First-principles data

r2SCAN+rVV10 run on K4Pu3ZrS8 (R-3m, No. 166) finished: states at Fermi level with spin-orbit coupling = 0.76 per eV per atom
r2SCAN+rVV10 run on Rb4AmO4 (C2/m, No. 12) finished: states at Fermi level with spin-orbit coupling = 0.37 per eV per atom
r2SCAN run on ordered AuIn0.5Al0.5 (P21/m, No. 11) finished: states at Fermi level with spin-orbit coupling = 0.26 per eV per atom
r2SCAN run on Au3InGa2 (P21/m, No. 11) finished: states at Fermi level with spin-orbit coupling = 0.31 per eV per atom
r2SCAN run on Sc2Mn2Sn2C (C2/m, No. 12) finished: states at Fermi level with spin-orbit coupling = 0.38 per eV per atom
r2SCAN+rVV10 run on KPdSb2 (R3m, No. 160) finished: states at Fermi level with spin-orbit coupling = 0.28 per eV per atom
r2SCAN run on Hf4S (P2/c) finished: states at Fermi level with spin-orbit coupling = 0.53 per eV per atom, cohesive energy with spin-orbit coupling = 6.03 eV/atom
r2SCAN run on Sr3Mg4Sn4 (Immm, No. 71) finished: states at Fermi level with spin-orbit coupling = 0.13 per eV per atom
r2SCAN run on Ag3AuIn2 (Cmmm) finished: states at Fermi level with spin-orbit coupling = 0.30 per eV per atom
r2SCAN run on Ca3AuIn2 (P4/mmm, No. 123) finished: states at Fermi level with spin-orbit coupling = 0.50 per eV per atom
r2SCAN run on Sr2Pd6SnP (R-3m, No. 166) finished: states at Fermi level with spin-orbit coupling = 0.44 per eV per atom
r2SCAN run on Mo2Rh3Pt3 (P-6m2, No. 187) finished: states at Fermi level with spin-orbit coupling = 1.07 per eV per atom
r2SCAN run on Pt2CuB (Cmcm) finished: states at Fermi level with spin-orbit coupling = 0.26 per eV per atom, cohesive energy with spin-orbit coupling = 5.33 eV/atom
r2SCAN run on CaScMg2Au4 (R-3m, No. 166) finished: states at Fermi level with spin-orbit coupling = 0.46 per eV per atom
r2SCAN run on Rh2IrAu (P4/mmm, No. 123) finished: states at Fermi level with spin-orbit coupling = 0.85 per eV per atom
r2SCAN run on stibiopalladinite (Pd5Sb2) finished: states at Fermi level with spin-orbit coupling = 0.33 per eV per atom
r2SCAN run on PdRhIrS4 (Imma, No. 74) finished: states at Fermi level with spin-orbit coupling = 0.58 per eV per atom
r2SCAN run on Y12Co6Te (Im-3) finished: states at Fermi level with spin-orbit coupling = 0.59 per eV per atom
r2SCAN+rVV10 run on Rb2SnI5 (Cm, No. 8) finished: states at Fermi level with spin-orbit coupling = 0.22 per eV per atom
r2SCAN run on Co4SbAs3 (Pm) finished: states at Fermi level with spin-orbit coupling = 0.49 per eV per atom
r2SCAN run on MgTi2MnIr2Al2 (P-4m2, No. 115) finished: states at Fermi level with spin-orbit coupling = 0.25 per eV per atom, cohesive energy with spin-orbit coupling = 5.00 eV/atom
r2SCAN run on Ba2Au15In2 (R-3m, No. 166) finished: states at Fermi level with spin-orbit coupling = 0.41 per eV per atom
r2SCAN run on Na3Tl3RuO8 (C2/m) finished: states at Fermi level with spin-orbit coupling = 0.06 per eV per atom
r2SCAN run on Mg4Ni3Sn8 (P-4m2, No. 115) finished: states at Fermi level with spin-orbit coupling = 0.48 per eV per atom
r2SCAN run on Y4Ni4Bi3Sb5 (P-4m2, No. 115) finished: states at Fermi level with spin-orbit coupling = 0.48 per eV per atom
r2SCAN run on LaPtIn3 (I4mm, No. 107) finished: states at Fermi level with spin-orbit coupling = 0.48 per eV per atom
r2SCAN run on LaMg2GaSn (I4mm) finished: states at Fermi level with spin-orbit coupling = 0.59 per eV per atom
r2SCAN run on Ti6InSn (Amm2) finished: states at Fermi level with spin-orbit coupling = 0.88 per eV per atom
r2SCAN run on Rh2SnP (Pmmn, No. 59) finished: states at Fermi level with spin-orbit coupling = 0.43 per eV per atom
r2SCAN run on Mg6Zn5Sn (Immm) finished: states at Fermi level with spin-orbit coupling = 0.32 per eV per atom
r2SCAN run on Hf3Fe8Al (R3m, No. 160) finished: states at Fermi level with spin-orbit coupling = 0.44 per eV per atom, cohesive energy with spin-orbit coupling = 5.11 eV/atom
r2SCAN run on LaPtZn3 (Cmcm, No. 63) finished: states at Fermi level with spin-orbit coupling = 0.35 per eV per atom, cohesive energy with spin-orbit coupling = 3.32 eV/atom